Computed values

formula & case & method & remark & Bader charge of Ru (ground state) [e] & Bader charge of Ru (with the core hole, counting its charge) [e] \\
\hline
bare Ru(0001) slab & surface Ru atom (bonded to 9 Ru, and to Cl of the adsorbate; level with the adsorbate-free surface's top heavy atom; one of 9 alike) beside reacted PCl3 (split into P (on Ru) and 3 × Cl (on Ru)), θ = 0.99 nm⁻² & r²SCAN on r²SCAN+rVV10 geometries & other products may be lower & 0.09 & -0.20 \\